Simulation summary

When an N vacancy near the interface of Si2N2O on Si(001) (3.3 Å into the amorphous Si2N2O from interface 1, at a site bonded to 3 Si) is calculated with HSE06 (remark: one site in one model; this method missed its lab check), the thermodynamic charge-state transition energy (+1/0) from the top of the silicon valence band is 0.55 eV, the CTL (+1/0) depth below the Si CBM is 0.58 eV, the (+1/0) charge transition level above the VBM of amorphous Si2N2O is 2.16 eV, the EC − Et (+1/0, a-Si2N2O) is 2.85 eV, the thermodynamic charge-state transition energy (0/-1) from the top of the silicon valence band is 1.04 eV and the CTL (0/-1) depth below the Si CBM is 0.09 eV.
We ran RPBE on r2SCAN geometries on an extra Bi atom in amorphous Ru50Zr50 (relaxed from the largest voids, mean over sites) (remark: not checked against measurements; a learned potential made the glass) and found that its heat of solution relative to bulk Bi is 0.64 eV and its insertion energy at the transition state of the easiest hop, with respect to bulk Bi is 1.85 eV.
When the recoil ejection of TiF from the surface of initially adsorbate-free TiN(100) slab with F added at an areal density of 22.4 nm⁻² (kick along the outward normal to the group TiF as a whole, which has 5 Ti-N bonds to the surface and whose Ti lies 1.77 Å below the highest atom, 0.71 nm² cell at 0 K) is calculated with r2SCAN molecular dynamics (remark: not checked against measurements), the outward translational energy of desorbed TiF (estimated, 14.12 eV recoil) is 3.30 eV.
When O at a vacancy of Au near Au on Al's site in AuAl (P21/m) (replacing one 2e Al atom whose nearest neighbor is Au at 2.61 Å, cell with β = 92°) is calculated with r²SCAN (remark: not checked against measurements; may depend on the cell's size), the formation energy relative to that of interstitial O next to a vacancy of Al, vacancy on the 2e Al site whose nearest neighbor is Au at 2.61 Å is -1.44 eV.
When the reaction MoI4(g) + N2H4(g) → MoN(s) + 1/2 H2(g) + 2 I2(g) + NH3(g) is calculated with RPBE//rev-vdW-DF2 (remark: this method missed its lab check, putting depositions too far uphill), the ΔE_rxn (electronic) is -0.37 eV, the Gibbs free energy of reaction at 200 °C and 1 bar partial pressure of each gas is -1.26 eV, the Gibbs free energy of reaction at 300 °C and 1 bar partial pressure of each gas is -1.40 eV and the Gibbs free energy of reaction at 400 °C and 1 bar partial pressure of each gas is -1.54 eV.
We ran r²SCAN on the magnesium-hydrogen pair (Mg_Sc–H_i) in cubic Sc2O3 (in its lowest form at each charge) (remark: the pair may not be bound; not checked against measurements) and found that its lowest diagonal component of the elastic dipole tensor in its principal axes, for charge state -2 and a Fermi level at the valence band edge (positive if it swells the crystal) is 1.7 eV, its middle of the three eigenvalues of the elastic dipole P, charge state q = -2, Fermi level pinned at the VBM, P > 0 for expansion is 3.6 eV and its largest principal elastic dipole component, q = -2, Fermi level referenced to and set at the VBM (positive sign for lattice dilation) is 4.9 eV.
When iridium incorporated on the germanium sublattice (IrGe) in argutite (GeO2) (charge 0, spin 1/2, about D2h symmetry, nucleus: Ir with 6 O at 1.94 to 1.97 Å, part of the defect and with the most spin) is calculated with HSE06 (remark: transition-metal guests' couplings missed their lab check; the orbital term is left out, and may be large; the isotropic part lacks core polarization; in a test radical the isotropic part was over 25% off the all-electron value), the anisotropic ¹⁹³Ir hyperfine constant b (A∥ = a + 2b) is -22.4 MHz.
We ran r2SCAN+rVV10 with HSE06 band edges on manganese incorporated on the antimony sublattice (MnSb) in rhombohedral Sb2Te3 (in the growth that favours it most, with chemical potentials relative to the elements of -1.18 eV for Mn and -0.21 eV for Sb) (remark: an unsure finite-size correction; not checked against measurements) and found that its formation energy E_f of the defect with charge -1 for a Fermi level at the top of the valence band is 0.15 eV and its defect formation energy at mid-gap is -0.07 eV.
We ran PBEsol on HSE06 geometries on the hafnium-silicon pair (HfAl–SiAl) in theta-Al2O3 (charge +1, spin 1/2, on the Al site with 4 O at a mean 1.77 Å and the Al site with 6 O at a mean 1.93 Å, about Cs symmetry) (remark: this charge is never the stable one) and found that its N↑ − N↓ summed over all Al atoms is 0.24 electrons, its N↑ − N↓ summed over all Hf atoms is 0.36 electrons, its N↑ − N↓ summed over all O atoms is 0.39 electrons and its N↑ − N↓ summed over all Si atoms is 0.00 electrons.
When Hf0.25Zr0.75O2 (polar orthorhombic Pca2₁) doped with Sr on 3.12% of the cation sublattice and charge-balanced by vacancies on 1.56% of O sites (stress-free, one quasi-random Zr24Hf7SrO63 cell, uniform polarization reversal with oxygen crossing the cation planes, through Pbcm) is calculated with PBEsol (remark: the same calculation in r2SCAN+rVV10 missed its lab check; real films switch at far lower fields), the theoretical intrinsic coercivity from the steepest slope of the polarization-reversal path, forward is 15.7 MV/cm and the backward-switching intrinsic Ec, from the steepest gradient of the energy–polarization path is 15.9 MV/cm.
We ran r²SCAN on an O atom (bonded to 3 In; 2.77 Å from the defect) at an O vacancy holding two H (charge 0; as two H on metals; the missing O was bonded to 2 In and 2 Ga; nearest metals Ga at 2.2 Å, Ga at 2.2 Å, In at 2.3 Å, In at 2.8 Å and In at 3.4 Å) in indium gallium oxide (amorphous, 1 In per 1 Ga) (remark: not checked against measurements; a learned potential made the glass; with the core hole its sign may differ) and found that its initial-state contribution to the O 1s binding energy shift from the average over O atoms in the defect-free film is -0.42 eV and its initial-state O 1s core-level binding energy shift relative to the same atom in the defect-free structure is -0.23 eV.
We ran r2SCAN+rVV10 on a 6-atom Nb cluster on Pt(111) (unreacted with the surface) (remark: this method missed its lab check; the program warned about an electronic state) and found that its E_upright/heaped − E_flat is 0.62 eV.
When the ligand transfer F* + AlCl2(CH3) → Cl* + AlFCl(CH3), which hands Cl to a top Sc atom (originally bonded to 5 F) on ScF3(100) at its fivefold site (1.62 nm² cell) is calculated with r2SCAN+rVV10 (remark: not checked against measurements), the E(most strongly bound state found) − E(separated reactants) is -3.49 eV and the ΔE_reaction, most strongly bound state found to noninteracting products is 3.29 eV.
We ran HSE06 on r2SCAN+rVV10 geometries on the tetragonal (P42/nmc) phase of HfO2 doped with Lu on 6.25% of cation sites, with 1.56% of the O sites vacant for charge compensation (clamped to the polar phase's (001) plane at +2% biaxial strain, in its own lowest orientation, one quasi-random Hf30Lu2O63 cell) (remark: not checked against measurements; the tetragonal cell is distorted, and is tetragonal only on average) and found that its theoretical band gap (counting any defect levels) is 5.97 eV.
When the chlorine-gallium pair (ClC–GaSi) in 4H-SiC (in its lowest form at each charge) is calculated with DD-r2SCAN (remark: not checked against measurements), the V_rel (q = 0) is 15.4 Å^3, the rate of change of formation energy with (001) in-plane biaxial tensile strain at charge 0 is -473 meV/%, the dE_f/dε for uniaxial stress ∥ [100] (ε > 0 in tension, q = 0, min. over orientations) is -205 meV/% and the dE_f/dε for uniaxial stress ∥ [100] (ε > 0 in tension, q = 0, max. over orientations) is -156 meV/%.
When the gas-phase dissociative electron attachment e⁻ + MgPhCl → MgCl⁻ + Ph is calculated with ωB97M-V//ωB97X-D3(BJ) (remark: not checked against measurements), the thermochemical threshold at 0 K is 1.55 eV.
We ran DD-RSH-CAM on interstitial phosphorus (P_i) in ordered Mg0.75Cd0.25Te (P-43m, #215) (an ordered alloy) (remark: a lower state may be missing; the guest may have taken a host atom's site; this method missed its lab check) and found that its highest stable defect charge state is 3 e.
When a wurtzite-phase Al0.67Sc0.33N(0001) layer between two platinum (111) contacts held at the same potential (8 cation planes thick, ordered alloy with zigzag chains of the rarer cation, fcc Pt strained to fit the film, abrupt single-domain model, with Ga in place of all the outermost cations at its top interface, polarized away from the top interface) is calculated with PBEsol with a finer k-mesh on r2SCAN+rVV10 geometries (remark: the same calculation in HSE06 missed its lab check), the electron Schottky barrier height with polarization pointing away from the interface is 1.32 eV, the n-type Schottky barrier with polarisation pointing towards the interface is 1.86 eV, the hole Schottky barrier height with polarization pointing away from the interface is 1.55 eV and the p-type Schottky barrier with polarisation pointing towards the interface is 1.00 eV.
We ran HSE06 on Hf0.25Zr0.75O2:Ca (6.25 cat%) in the monoclinic P21/c phase with compensating V_O on 3.12% of sites (stress-free, one quasi-random Zr23Hf7Ca2O62 cell) (remark: not checked against measurements) and found that its theoretical band gap (counting any defect levels) is 5.29 eV.
When the gas-phase formation of MoH(O)2F and SiF(CH3)3 from MoO2F2 and SiH(CH3)3 via ligand exchange is calculated with CCSD(T)//ωB97X-D3(BJ) (remark: not checked against measurements), the ΔHr(T = 298 K) is -35.0 kJ mol⁻¹.
We ran r²SCAN on an O atom (bonded to 1 In, 1 Ga and 2 Zn; 3.01 Å from the defect) at interstitial H (charge -1; as a hydroxyl; nearest metals Zn at 2.4 Å, Zn at 2.5 Å, In at 2.7 Å, In at 3.0 Å and Zn at 3.1 Å) in amorphous In-Ga-Zn oxide (In:Ga:Zn = 5:1:3) (remark: not checked against measurements; a learned potential made the glass; it may ionize in a larger cell; metals trap two of the electrons, and in HSE06 such forms are almost never as stable as charge +1; without the cell's charged background, about 0.2 eV higher per unit of positive charge; with the core hole its sign may differ) and found that its initial-state contribution to the O 1s binding energy shift from the average over O atoms in the defect-free film is 0.25 eV and its initial-state O 1s core-level binding energy shift relative to the same atom in the defect-free structure is 0.07 eV.
When the reaction of Pt(acac)2 with BCl3 in the gas phase to give Pt(acac)Cl and BCl2OC(CH3)(CHC(CH3)(O)) (acac: acetylacetonate) is calculated with transition-state theory with Eckart tunneling on r2SCAN-D4//ωB97X-D3(BJ) (remark: not checked against measurements; the pair may be trapped as a complex), the log10 of the high-pressure-limit rate constant (cm³ molecule⁻¹ s⁻¹) at 100 °C is -20.6, the log10 of the high-pressure-limit rate constant (cm³ molecule⁻¹ s⁻¹) at 200 °C is -19.4, the log10 of the high-pressure-limit rate constant (cm³ molecule⁻¹ s⁻¹) at 300 °C is -18.6 and the log10 of the high-pressure-limit rate constant (cm³ molecule⁻¹ s⁻¹) at 400 °C is -18.0.
We ran HSE06 on Ru on C's site in C (Fd-3m) (charge +1, spin 1/2, about D2d symmetry, nucleus: C with 4 C at 1.53 to 1.54 Å, 5.05 Å from the atom with the most spin, mean of 4 alike) and found that its isotropic HFCC for ¹³C is 2.04 MHz, its axial component b of the carbon-13 hyperfine tensor (A∥ = a + 2b) is 0.41 MHz, its net spin within the atom's Voronoi cell is 0.003 electrons and its PAW-sphere p spin population of the atom is 0.002 electrons.
When Hf0.5Zr0.5O2:Ba (3.12 cat%) in the monoclinic P21/c phase with compensating V_O on 1.56% of sites (clamped to the polar phase's (001) plane at -2% biaxial strain, in its own lowest orientation, one quasi-random Zr16Hf15BaO63 cell) is calculated with r2SCAN+rVV10 (remark: not checked against measurements), the relative energy with respect to the ferroelectric Pca2_1 film is -15.4 meV per formula unit.
When a freestanding (110)-oriented rutile TiO2 (P42/mnm) film 6 cation layers thick (2×1 cell, bare, doped with 2 Sm for Ti and 1 O vacancy per 38 Å² cell, dopants in the outermost cation layer) is calculated with LDA on r2SCAN+rVV10 geometries (remark: the same calculation in r2SCAN+rVV10 missed its lab check; includes a lasting rearrangement of the host), the segregation energy relative to the film midplane, with E_seg < 0 meaning segregation is favourable is -0.540 eV per Sm.
When an In atom (bonded to 5 O; 3.27 Å from the defect) at interstitial H (charge -1; as H on metal; nearest metals In at 1.9 Å, In at 1.9 Å, In at 3.1 Å, In at 3.3 Å and Zn at 3.4 Å) in indium zinc oxide (amorphous, 5 In per 1 Zn) is calculated with r²SCAN (remark: such values missed their lab check, which had only other elements; a learned potential made the glass; usually not the lowest form at this charge), the ¹¹⁵In quadrupolar coupling constant C_Q is 196 MHz and the asymmetry parameter of the nuclear quadrupole interaction is 0.87.
We ran r²SCAN on silver segregated at the Mo(110)∥Ti(0001) coincidence interface (substituting on the most open Mo site, one solute atom per 1.05 nm², matched at 15:14 surface cells, rotated by 0.4°, Ti strained by 1.4% and -0.6%) (remark: not checked against measurements; an idealized interface, with no sites tried inside the Ti; the partner has distorted; a lower, rearranged form isn't counted) and found that its segregation energy from substitutional solution in bulk molybdenum (negative when the solute is bound) is -0.72 eV.
We ran r²SCAN on a Zn atom (bonded to 4 O; 2.29 Å from the defect) at interstitial H (charge +1; as a hydroxyl; nearest metals Zn at 2.3 Å, Zn at 2.3 Å, Zn at 2.4 Å, Zn at 2.6 Å and Zn at 2.9 Å) in gallium zinc oxide (amorphous, 1 Ga per 5 Zn) (remark: not checked against measurements; a learned potential made the glass; without the cell's charged background, about 0.2 eV higher per unit of positive charge; with the core hole its sign may differ) and found that its initial-state contribution to the Zn 1s binding energy shift from the average over Zn atoms in the defect-free film is -0.01 eV and its initial-state Zn 1s core-level binding energy shift relative to the same atom in the defect-free structure is 0.32 eV.
When Se at the bcc Mo Σ5 (210)[001] symmetric tilt GB (substituting on the most open Mo site, one solute atom per 0.89 nm²) is calculated with r²SCAN (remark: this method missed its lab check), the segregation energy from substitutional solution in bulk molybdenum (negative when the solute is bound) is -0.68 eV.
When CH2N* → HCN* + H* on the Al-terminated NiAl(100) surface is calculated with harmonic transition-state theory on optB88-vdW//rev-vdW-DF2 (remark: the same calculation in rev-vdW-DF2 missed its lab check on barriers; the barrier may be too low, as DFT didn't follow the whole path), the log10 of the forward rate constant in s⁻¹ at 200 °C is 7.4, the log10 of the forward rate constant in s⁻¹ at 300 °C is 8.4, the log10 of the forward rate constant in s⁻¹ at 400 °C is 9.2 and the log10 of the reverse rate coefficient in s⁻¹ per surface site at 300 °C, for unit coverages of the reacting species is 5.0.
When adsorbed SiBrN(CH3)2 on Si–Ti-terminated C54-TiSi2(131) (lattice constants ordered a < b < c) is calculated with r2SCAN+rVV10//rev-vdW-DF2 (remark: the same calculation in rev-vdW-DF2 missed its lab check; a pose with a barely broken bond is lower; some starts fell apart, so it may be short-lived), the formation energy relative to CH4(g), NH3(g), SiH4(g), HBr(g) and H2(g) is -0.84 eV.
We ran HSE06 on r2SCAN+rVV10 geometries on ZrO2 (polar orthorhombic Pca2₁) doped with Lu on 6.25% of the cation sublattice and charge-balanced by vacancies on 1.56% of O sites ((001) film at 0% biaxial strain, one quasi-random Zr30Lu2O63 cell, uniform polarization reversal with the polar and spacer layers swapping roles) (remark: not checked against measurements) and found that its polarization reversal barrier is 33.8 meV per formula unit.